Formula; System; Theory; Remark; d_min(Ir-Ir) from the antisite atom [angstrom]; Minimum Ir-Al separation at the Ir antisite [angstrom]; Minimum Ir-O separation at the Ir antisite [angstrom]; Ir antisite Bader charge [e]; Local magnetic moment (Hirshfeld) on the Ir antisite atom [μ_B]; Volume of the Voronoi cell centred on the Ir antisite atom [Å3]
Ir substituting for Al at the metastable form of the coincidence interface of IrAl(110) with O-terminated α-quartz SiO2(0001); most stable site, one antisite atom per 1.27 nm², matched at 10:6 surface cells, rotated by 0°, SiO2 strained by 1.4% and -0.6%; r²SCAN; "an idealized interface, with no sites tried inside the SiO2; the partner has distorted; the clean interface may be only metastable; the host has moments that may be an artifact"; 2.59; 2.59; 3.48; -0.39; 0.35; 17.5